## Ta2TeSe2S (P3m1)
PBE+D3(BJ) results
E_form: -0.74 eV atom⁻¹

## Hg₂K (Imma)
revPBE results
E_form: -0.29 eV atom⁻¹
measured: formation enthalpy -20 kcal/mol, or -0.289 eV/atom (298 K)

## CGe₂Si₂Sn (Imm2)
PET-MAD-S 1.6 (machine-learned potential) results
E_form: 0.18 eV atom⁻¹

## rutile magnesium difluoride (P4₂/mnm)
TPSS results
remark: doubtful: it includes the strain energy of another functional's geometry
E_form: -3.56 eV atom⁻¹
measured: formation enthalpy -3.883 eV/atom (rutile)

## L10 FeNi (P4/mmm)
vdW-DF2 results
remark: doubtful: it includes the strain energy of another functional's geometry
E_form: -0.04 eV atom⁻¹

## MoN₂Ta (P3m1)
PET-OMAD-S (machine-learned potential) results
E_form: -0.58 eV atom⁻¹

## Al₃InSb₄ (P4̄3m)
PBE+D3 results
E_form: -0.15 eV atom⁻¹

## MgO₃Zn₂ (Immm)
PBEsol results
E_form: -1.84 eV atom⁻¹